Calculated properties

Compound; System; Functional; Remark; Result
(0001)-oriented β-Si₃N₄ with 6.0 NH₂ and 6.0 NH surface species per nm²; "band of the C-H stretch of CH3 bonded to N (mixed with the antisymmetric C-H stretch of CH3 bonded to N; the 2nd highest in wavenumber of 3 such; 3 modes per cell) at the reacting site after the step N-H* + Hf(NMe2)4 → N-Hf(NMe2)3* + HNMe2, 1.5 nm² cell"; r2SCAN+rVV10; the product may have lower forms; "average interatomic distance in the bonds that stretch 1.102 Å; interatomic force constant along the bond axis, from the Cartesian Hessian 27.0 eV/Å²; fraction of the band's vibrational character from the assigned motion 63 %"
alpha-cristobalite SiO₂ (101) surface carrying 4.9 × 10¹⁴ single silanols/cm²; band of the antisymmetric C-H stretch of CH2 bonded to two C (one mode per cell) at the reacting site after the step O-H* + Ru(EtCp)(dmpd) → O-Ru(EtCp)* + Hdmpd (dmpd = 2,4-dimethylpentadienyl), 1.6 nm² cell; DFT-PBEsol; the product may have lower forms; average interatomic distance in the bonds that stretch 1.107 Å
otherwise H-passivated (110) surface of Ge; "band of the Ge-H stretch of GeH bonded to three Ge (mixed with the Si-H stretch of SiH bonded to Ge; one mode per cell) at the reacting site after the step SiH3* → SiH* + H2(g) (at two bonded surface atoms (Ge-SiH3 and Ge-H)), 1.4 nm² cell"; DFT-PBEsol; the product may have lower forms; average interatomic distance in the bonds that stretch 1.547 Å
hydroxyl-terminated α-Al₂O₃(0001) (15.3 μ-OH/nm²); "band of the O-H stretch of OH bonded to two Al (the lower in wavenumber of 2 such; one mode per cell) at the reacting site before the step O-H* + SiMe3(NMe2) → O-SiMe3* + HNMe2, 1.4 nm² cell"; rev-vdW-DF2; -; average interatomic distance in the bonds that stretch 0.972 Å
otherwise H-passivated (110) surface of Si; band of the Ge-H stretch of GeH bonded to two Ge and two Si (one mode per cell) at the reacting site after the step GeH3* → GeH* + H2(g) (at two bonded surface atoms (Ge-GeH3 and Ge-H)), 1.3 nm² cell; r2SCAN+rVV10; the product may have lower forms; "average interatomic distance in the bonds that stretch 1.546 Å; interatomic force constant along the bond axis, from the Cartesian Hessian 14.4 eV/Å²"
H/Si₀.₂₅Ge₀.₇₅(001)-(2×1) (covered except at the reacting site); band of the antisymmetric Ge-H stretch of GeH3 bonded to Si (4 modes per cell) at the reacting site after the step Ge2H6(g) → GeH3* + GeH3* (at the two atoms of one dimer (bare Si and bare Si)), 2.5 nm² cell; rev-vdW-DF2; the product may have lower forms; average interatomic distance in the bonds that stretch 1.542 Å
hydroxylated monoclinic HfO₂(1̄11) with terminal and bridging OH densities of 2.3 and 2.3 nm⁻² respectively; "band of the antisymmetric C-H stretch of CH2 bonded to C and S (mixed with the antisymmetric C-H stretch of CH3 bonded to C; one mode per cell) at the reacting site after the step OH* + EtSH → SEt* + H2O, 1.3 nm² cell"; DFT-PBEsol; the product may have lower forms; average interatomic distance in the bonds that stretch 1.103 Å
(NH₂ + H)/AlN(101̄0) at full coverage (one NH₂ atop each surface Al, one H atop each surface N); "band of the Al-N stretch of NH2 bonded to Al and Hf (mixed with the motion of the slab's own bonds; one mode per cell) at the reacting site after the step N-H* + Hf(NMe2)4 → N-Hf(NMe2)3* + HNMe2, 0.9 nm² cell"; r2SCAN+rVV10; the product may have lower forms; average interatomic distance in the bonds that stretch 1.871 Å
clean Ru(0001); band of the symmetric C-H stretch of CH3 bonded to N (4 modes per cell) at the reacting site after the step Hf(NMe2)4 → Hf(NMe2)3* + NMe2*, 1.0 nm² cell; rev-vdW-DF2; the product may have lower forms; average interatomic distance in the bonds that stretch 1.113 Å
H/4H-SiC(0001) (1 ML, Si on-top sites); band of the symmetric Mo-O stretch of O bonded to Mo (one mode per cell) at the reacting site after the step Si-H* + MoO2Cl2 → Si-MoO2Cl* + HCl, 1.0 nm² cell; rev-vdW-DF2; the product may have lower forms; average interatomic distance in the bonds that stretch 1.692 Å